compound, symmetry, theory, remark, WMoP₂I₂–ReMoP₂I₂ mixing energy (Pmc21 endmembers as reference) [meV atom⁻¹]
Mo₂WReP₄I₄, Pm, rev-vdW-DF2, doubtful: the cell and its end members may not have kept one structure, -1.595